Simulation summary

crystal & symmetry & method & ω$_p$,intra [eV] \\
\hline
HfMoSi & P$\bar{6}$2m, No. 189 & r²SCAN, from the optical spectrum & 2.58 \\
PtTl2Bi2 & P4bm & r²SCAN+rVV10, from the optical spectrum & 3.35 \\
Mg$_2$HgGa & Fm$\bar{3}$m, No. 225 & r²SCAN, from the optical spectrum & 9.84 \\
Zr$_2$CCl$_2$ & P$\bar{3}$m1, No. 164 & r²SCAN, from the optical spectrum & 2.81 \\